Computed values

| formula | symmetry | system | theory | remark | result |
|---|---|---|---|---|---|
| Ba4CuAuSb2 | P4/mmm | cell parameters taken from Ba4CuAuAs2 | HSE06 | - | computed lowest direct band-gap energy E_dir 0.923 eV; hole conductivity effective mass (directional harmonic mean) 0.129 m_e |
| AgI4 | C2/m | - | rev-vdW-DF2 | - | formation energy from the elements -0.35 eV per atom |
| W3BC3 | Imm2 | - | r²SCAN | - | average DOS within approximately ±0.2 eV of the Fermi level 0.491 states/eV per atom |
| LuAu2 | P6/mmm | +1.2% [0001] uniaxial strain | r²SCAN | - | mean atomic volume 20.7 Å3/atom |
| FeCo3Au3 | Cm | +1.5% [100] uniaxial strain | EAM (force field) | - | mean atomic volume 13.7 Å3/atom |
| barium titanium selenide | P3m1 | - | PBEsol | doubtful | static ε_r 25.1 |
| BaIr2In9 | P6/mmm | - | r²SCAN | - | formation energy from the elements -0.39 eV per atom |
| AgCrTe2 | Cm | - | N12 | not the ground state | net magnetization 0.00 Bohr magnetons per atom |
| WV2O6 | P4_2/mnm | uniaxial [100] strain of +1.5%, laterally clamped | r²SCAN | - | average nearest-neighbor distance ⟨d_NN⟩ 1.944 Å; minimum first-shell coordination distance d_min of O 1.930 Å; largest O–ligand distance in the first coordination shell 2.023 Å |
| NiCu6 | R-3 | - | EAM (force field) | - | lowest q = 0 optical phonon frequency ν_opt (minus sign if imaginary) 139.7 cm⁻¹ |
| Al3B3N4As2 | P3m1 | -1% (0001) biaxial strain | r2SCAN+rVV10 | - | mean atomic volume 11.1 Å3/atom |
| anti-CdI2-type CW2 | - | - | HSE06 | - | bulk modulus 347 GPa |